DFT results

Q: What does rev-vdW-DF2//r2SCAN+rVV10 give for dicobalt hexacarbonyl tert-butylacetylene adsorbed on amorphous Si3N4 with 4.3 NH2 and 4.3 NH per nm² (1.16 nm² cell) (remark: not checked against measurements; a lower, reacted state exists; one patch of a glass that a learned potential made; the slab has a lower form)?
A: The molecular adsorption energy, E(surface + molecule) − E(surface) − E(molecule) is -0.82 eV.

Q: What does r2SCAN+rVV10 give for the reaction SiH3(NSi2H6) → SiH2(NSi2H6)* + H* on clean TiN(100) surface (surface cell area 1.16 nm²)?
A: The ZPE contribution to the energy of the transition state measured from the separated reactants is -0.06 eV.

Q: What does transition-state theory on r2SCAN+rVV10 give for the reaction [C4H9S]* + WOCl4 → Cl* + [C4H9S]WOCl3 at a full inhibitor layer of butanethiol (bound by BuSH → C4H9S* + ½ H2; 6.1 per nm²), less one molecule per cell, on bare (110) face of tungsten (A = 1.48 nm², P = 10 Pa) (remark: not checked against measurements; from a constrained structure, not a true saddle; the adsorbed precursor is ionized, so this holds only at about one per cell; the reference layer relaxed to a lower form; the top may be a constrained point on the way into the layer; with estimated vibrations)?
A: The log10(ν / s⁻¹) of the reaction out of the adsorbed state at 400 °C is 12.2 and the log10(k/s⁻¹) from the adsorbed state at 400 °C is 6.7.

Q: What does HSE06-D3(BJ)//r2SCAN+rVV10 give for the reaction [C2H3O2]* + Mo(MeCp)(CO)2(NO) → [C2H3O2]Mo(MeCp)(CO)(NO)* + CO (Mo(MeCp)(CO)2(NO) = dicarbonyl(methylcyclopentadienyl)(nitrosyl)molybdenum) at a full inhibitor layer of acetic acid (bound by AcOH + OH* → C2H3O2* + H2O; 3.4 per nm²), less one molecule per cell, on amorphous SiO2 with 4.1 OH per nm² (1.45 nm² cell) (remark: not checked against measurements; from a constrained structure, not a true saddle; one patch of a glass that a learned potential made; the slab has a lower form)?
A: The TS energy relative to separated reactants is 0.84 eV and the activation barrier relative to the adsorbed state is 1.62 eV.